crystal, space group, system, method, peak specific magnetic entropy change (ΔB = 5 T) [J/(kg K)], peak isothermal entropy change per unit volume in a 5 T field [mJ/(cm³ K)]
Lu2NiCrO6, "P21/c, #14", "couplings: orders-hse06, transition: Curie, tesla: 5", classical Monte Carlo in a field (on HSE06's couplings and r²SCAN+U's moments), 0.6, 5
Cr2Se2S, "Pbcn, #60", "couplings: orders-hse06, transition: Curie, tesla: 5", classical Monte Carlo in a field (on HSE06's couplings and r²SCAN+rVV10's moments), 4.6, 25